Relaxed structures from a DFT study of these cases:
- an antiparallel bilayer of CdBr2 in AbC AcB stacking; sites lettered from the bottom, anions in capitals
- an antiparallel bilayer of CdBr2 midway between AbC AcB and AbC BaC stacking; sites lettered from the bottom, anions in capitals
- an antiparallel bilayer of CdBr2 in AbC CbA stacking; sites lettered from the bottom, anions in capitals
- an antiparallel bilayer of CdBr2 sliding from AbC AcB to AbC BaC stacking; sites lettered from the bottom, anions in capitals
- an antiparallel bilayer of CdBr2 with its upper layer shifted 1/6 of the cell's long diagonal from AbC CbA stacking; sites lettered from the bottom, anions in capitals
- an antiparallel bilayer of CdBr2 with its upper layer shifted 5/12 of the cell's long diagonal from AbC CbA stacking; sites lettered from the bottom, anions in capitals

They can include metastable forms, forms that only their symmetry keeps from distorting, and reference structures, such as a clean host or a free molecule. Many lattices were held, and may come from another functional.

A free-standing sheet (4 Br and 2 Cd atoms), relaxed in r2SCAN+rVV10:
6
Lattice="3.4342 -1.9828 0 3.4342 1.9828 0 0 0 24" pbc="T T F"
Br 0 0 6.914
Cd 2.289 0 8.492
Br 4.579 0 10.07
Br 4.579 0 13.93
Cd 2.289 0 15.508
Br 0 0 17.086

A free-standing sheet (4 Br and 2 Cd atoms), relaxed in r2SCAN+rVV10 with the layers' lateral shift held:
6
Lattice="3.4342 -1.9828 0 3.4342 1.9828 0 0 0 24" pbc="T T F"
Br 0.011 0 7.053
Cd 2.293 0 8.631
Br 4.565 0 10.208
Br 5.736 0 13.792
Cd 3.431 0 15.369
Br 1.135 0 16.947

A free-standing sheet (4 Br and 2 Cd atoms), relaxed in r2SCAN+rVV10:
6
Lattice="3.4342 -1.9828 0 3.4342 1.9828 0 0 0 24" pbc="T T F"
Br 0 0 7.256
Cd 2.289 0 8.834
Br 4.579 0 10.409
Br 0 0 13.591
Cd 4.579 0 15.166
Br 2.289 0 16.743

A free-standing sheet (4 Br and 2 Cd atoms), relaxed in r2SCAN+rVV10 with the layers' lateral shift held:
6
Lattice="3.4342 -1.9828 0 3.4342 1.9828 0 0 0 24" pbc="T T F"
Br 6.863 0 7.218
Cd 2.287 0 8.796
Br 4.587 0 10.372
Br 0.569 0 13.629
Cd 5.152 0 15.204
Br 2.865 0 16.782

A free-standing sheet (4 Br and 2 Cd atoms), relaxed in r2SCAN+rVV10 with the layers' lateral shift held:
6
Lattice="3.4342 -1.9828 0 3.4342 1.9828 0 0 0 24" pbc="T T F"
Br 6.867 0 7.191
Cd 2.289 0 8.768
Br 4.581 0 10.344
Br 1.146 0 13.656
Cd 5.723 0 15.232
Br 3.433 0 16.809

A free-standing sheet (2 Br and 1 Cd atoms), relaxed in r2SCAN+rVV10:
3
Lattice="3.4583 -1.9828 0 3.4583 1.9828 0 0 0 18" pbc="T T F"
Br 0.001 0 7.429
Cd 2.306 0 9
Br 4.61 0 10.571

A free-standing sheet (4 Br and 2 Cd atoms), relaxed in rev-vdW-DF2:
6
Lattice="3.4466 -1.9899 0 3.4466 1.9899 0 0 0 24" pbc="T T F"
Br 0 0 6.907
Cd 2.298 0 8.498
Br 4.595 0 10.089
Br 4.595 0 13.911
Cd 2.298 0 15.502
Br 0 0 17.093

A free-standing sheet (4 Br and 2 Cd atoms), relaxed in rev-vdW-DF2 with the layers' lateral shift held:
6
Lattice="3.4466 -1.9899 0 3.4466 1.9899 0 0 0 24" pbc="T T F"
Br 0.013 0 7.047
Cd 2.302 0 8.638
Br 4.578 0 10.229
Br 5.759 0 13.772
Cd 3.443 0 15.362
Br 1.138 0 16.953

A free-standing sheet (4 Br and 2 Cd atoms), relaxed in rev-vdW-DF2:
6
Lattice="3.4466 -1.9899 0 3.4466 1.9899 0 0 0 24" pbc="T T F"
Br 0 0 7.24
Cd 2.298 0 8.83
Br 4.595 0 10.42
Br 0 0 13.58
Cd 4.595 0 15.17
Br 2.298 0 16.76

A free-standing sheet (4 Br and 2 Cd atoms), relaxed in rev-vdW-DF2 with the layers' lateral shift held:
6
Lattice="3.4466 -1.9899 0 3.4466 1.9899 0 0 0 24" pbc="T T F"
Br 6.887 0 7.209
Cd 2.295 0 8.8
Br 4.605 0 10.39
Br 0.57 0 13.61
Cd 5.171 0 15.2
Br 2.875 0 16.791

A free-standing sheet (4 Br and 2 Cd atoms), relaxed in rev-vdW-DF2 with the layers' lateral shift held:
6
Lattice="3.4466 -1.9899 0 3.4466 1.9899 0 0 0 24" pbc="T T F"
Br 6.891 0 7.188
Cd 2.297 0 8.778
Br 4.598 0 10.368
Br 1.152 0 13.632
Cd 5.743 0 15.222
Br 3.445 0 16.812

A free-standing sheet (2 Br and 1 Cd atoms), relaxed in rev-vdW-DF2:
3
Lattice="3.4707 -1.9899 0 3.4707 1.9899 0 0 0 18" pbc="T T F"
Br 0.001 0 7.416
Cd 2.314 0 9
Br 4.627 0 10.584

A free-standing sheet (4 Br and 2 Cd atoms), relaxed in optB86b-vdW:
6
Lattice="3.4359 -1.9837 0 3.4359 1.9837 0 0 0 24" pbc="T T F"
Br 0 0 6.909
Cd 2.291 0 8.503
Br 4.581 0 10.098
Br 4.581 0 13.902
Cd 2.291 0 15.497
Br 0 0 17.091

A free-standing sheet (4 Br and 2 Cd atoms), relaxed in optB86b-vdW with the layers' lateral shift held:
6
Lattice="3.4359 -1.9837 0 3.4359 1.9837 0 0 0 24" pbc="T T F"
Br 0.014 0 7.047
Cd 2.295 0 8.641
Br 4.563 0 10.236
Br 5.743 0 13.764
Cd 3.432 0 15.359
Br 1.133 0 16.953

A free-standing sheet (4 Br and 2 Cd atoms), relaxed in optB86b-vdW:
6
Lattice="3.4359 -1.9837 0 3.4359 1.9837 0 0 0 24" pbc="T T F"
Br 0 0 7.236
Cd 2.291 0 8.83
Br 4.581 0 10.422
Br 0 0 13.577
Cd 4.581 0 15.17
Br 2.291 0 16.764

A free-standing sheet (4 Br and 2 Cd atoms), relaxed in optB86b-vdW with the layers' lateral shift held:
6
Lattice="3.4359 -1.9837 0 3.4359 1.9837 0 0 0 24" pbc="T T F"
Br 6.865 0 7.205
Cd 2.288 0 8.799
Br 4.591 0 10.392
Br 0.568 0 13.608
Cd 5.155 0 15.201
Br 2.867 0 16.795

A free-standing sheet (4 Br and 2 Cd atoms), relaxed in optB86b-vdW with the layers' lateral shift held:
6
Lattice="3.4359 -1.9837 0 3.4359 1.9837 0 0 0 24" pbc="T T F"
Br 6.87 0 7.184
Cd 2.29 0 8.778
Br 4.584 0 10.371
Br 1.148 0 13.629
Cd 5.725 0 15.222
Br 3.434 0 16.816

A free-standing sheet (2 Br and 1 Cd atoms), relaxed in optB86b-vdW:
3
Lattice="3.4599 -1.9837 0 3.4599 1.9837 0 0 0 18" pbc="T T F"
Br 0.001 0 7.413
Cd 2.307 0 9
Br 4.613 0 10.587

A free-standing sheet (4 Br and 2 Cd atoms), relaxed in LDA:
6
Lattice="3.37 -1.9457 0 3.37 1.9457 0 0 0 24" pbc="T T F"
Br 0 0 7.023
Cd 2.247 0 8.579
Br 4.493 0 10.136
Br 4.493 0 13.864
Cd 2.247 0 15.421
Br 0 0 16.977

A free-standing sheet (4 Br and 2 Cd atoms), relaxed in LDA with the layers' lateral shift held:
6
Lattice="3.37 -1.9457 0 3.37 1.9457 0 0 0 24" pbc="T T F"
Br 0.008 0 7.158
Cd 2.25 0 8.714
Br 4.482 0 10.272
Br 5.626 0 13.728
Cd 3.368 0 15.286
Br 1.117 0 16.842

A free-standing sheet (4 Br and 2 Cd atoms), relaxed in LDA:
6
Lattice="3.37 -1.9457 0 3.37 1.9457 0 0 0 24" pbc="T T F"
Br 0 0 7.375
Cd 2.247 0 8.93
Br 4.493 0 10.488
Br 0 0 13.512
Cd 4.493 0 15.07
Br 2.247 0 16.625

A free-standing sheet (4 Br and 2 Cd atoms), relaxed in LDA with the layers' lateral shift held:
6
Lattice="3.37 -1.9457 0 3.37 1.9457 0 0 0 24" pbc="T T F"
Br 6.734 0 7.338
Cd 2.244 0 8.893
Br 4.501 0 10.451
Br 0.559 0 13.549
Cd 5.056 0 15.106
Br 2.81 0 16.662

A free-standing sheet (4 Br and 2 Cd atoms), relaxed in LDA with the layers' lateral shift held:
6
Lattice="3.37 -1.9457 0 3.37 1.9457 0 0 0 24" pbc="T T F"
Br 6.738 0 7.309
Cd 2.246 0 8.864
Br 4.496 0 10.422
Br 1.126 0 13.578
Cd 5.616 0 15.136
Br 3.368 0 16.691

A free-standing sheet (2 Br and 1 Cd atoms), relaxed in LDA:
3
Lattice="3.3936 -1.9457 0 3.3936 1.9457 0 0 0 18" pbc="T T F"
Br 0.001 0 7.451
Cd 2.262 0 9
Br 4.524 0 10.549

A free-standing sheet (4 Br and 2 Cd atoms), relaxed in r2SCAN+rVV10 with the layers' lateral shift held:
6
Lattice="3.4342 -1.9828 0 3.4342 1.9828 0 0 0 24" pbc="T T F"
Br 3.433 1.974 7.128
Cd 2.289 -0.003 8.706
Br 4.581 0.012 10.283
Br 1.147 0.484 13.717
Cd 5.723 0.499 15.294
Br 3.433 0.505 16.872
